C12H19O4P [P21]; r2SCAN+rVV10; V_zz at the P nucleus 2.14 ×10²¹ V/m²; quadrupole asymmetry parameter for phosphorus 0.74
BaSn2O3 [Pnn2], Mössbauer signal from 119Sn nuclei; DFT-r2SCAN; ⟨δ⟩ relative to CaSnO3 or SnO2 2.22 mm/s
Mn2S3 [P-31c]; DFT-r2SCAN; Mn 3d PDOS per atom integrated over occupied states 5.3; normalized first moment of the occupied Mn 3d projected density of states about E_F -3.61 eV; S 3p PDOS per atom integrated over occupied states 4.8; normalized first moment of the occupied S 3p projected density of states about E_F -3.68 eV
K3NaZn2Ge2 [Pm]; DFT-r2SCAN; mean net atomic charge of K from Bader analysis 0.72 e; mean net atomic charge of Na from Bader analysis 0.78 e; mean net atomic charge of Zn from Bader analysis -0.18 e; mean net atomic charge of Ge from Bader analysis -1.30 e
Cs3AcV2S8 [P-3m1]; r2SCAN+rVV10; Cs 5p PDOS per atom integrated over occupied states 6.0; centre of gravity of the occupied Cs 5p states with respect to the top of the valence band -7.34 eV; Ac 6d PDOS per atom integrated over occupied states 1.9; Ac 5f PDOS per atom integrated over occupied states 0.6; centre of gravity of the occupied Ac 5f states with respect to the top of the valence band -2.58 eV; V 3d PDOS per atom integrated over occupied states 3.7
Ta4NbV [C2/m]; DFT-r2SCAN; plasma energy 3.70 eV; rms Fermi velocity ⟨v_F²⟩^(1/2) 2.88 ×10⁵ m/s; figure of merit ρ_0λ 11.5 ×10⁻¹⁶ Ω m²; plasma frequency along the direction where it is lowest 3.60 eV; ω_p,max 3.77 eV; product of bulk resistivity and mean free path (ρ_0λ) along the optimal axis 10.9 ×10⁻¹⁶ Ω m²
SrCa2Pd7Pt2 [R-3m]; DFT-r2SCAN; plasma energy 2.98 eV; rms Fermi velocity ⟨v_F²⟩^(1/2) 2.77 ×10⁵ m/s; figure of merit ρ_0λ 18.3 ×10⁻¹⁶ Ω m²; plasma frequency along the direction where it is lowest 2.79 eV; ω_p,max 3.06 eV; product of bulk resistivity and mean free path (ρ_0λ) along the optimal axis 17.3 ×10⁻¹⁶ Ω m²
C14 Laves phase ThMn2 [P63/mmc]; DFT-r2SCAN; real part ε_1 of the complex permittivity for 633 nm light -7.6; dielectric loss factor ε″ at 633 nm wavelength 27
Nb2CoNi3 [P6_3/mmc]; r2SCAN+SOC; magneto-crystalline anisotropy energy density K_MCA 0.87 MJ/m³; magnetic anisotropy energy (MAE) 0.41 meV per magnetic atom; magnetocrystalline anisotropy field μ₀H_A 5.0 T; magnetic hardness parameter κ 2.39; theoretical limit of the magnetic energy product (BH)_max 38 kJ/m³; magnetic polarization J (spin only) 0.44 T
Rh2AuBi2 [P4/mbm]; DFT-r2SCAN; calculated energy band gap 0.00 eV
Ca2Ag3Al [Fmmm]; DFT-r2SCAN; density of electronic states at ε_F 0.65 per eV per atom
ScRhIn4Ga [P4/mmm]; DFT-r2SCAN; resistivity–mean free path product along the worst axis 21.7 ×10⁻¹⁶ Ω m²
C5H4BaN2O5 [P-1]; r2SCAN+rVV10; effective electron mass at 10° to the a direction 6.1 mₑ; m_e* at 7° from b 19 mₑ; m_e* at 4° from the ab-plane normal 45 mₑ
YMgPd2 [P4/mmm]; DFT-r2SCAN; width of the hyperbolic frequency range 0.00 eV; mean imaginary dielectric constant ε₂ due to interband transitions at wavelengths of 800 to 2500 nm 28
α-Na3PO4 [P-421c]; DFT-r2SCAN; E(VB) − E(VB−1) 0.00 eV
SrSnS2 [P4/mmm]; r2SCAN+rVV10; B/G 1.88; P-wave velocity V_P 4.76 km/s; transverse sound velocity 2.66 km/s; Debye velocity 2.96 km/s; Debye temperature T_D 299 K; amorphous limit of the lattice thermal conductivity 0.64 W m⁻¹ K⁻¹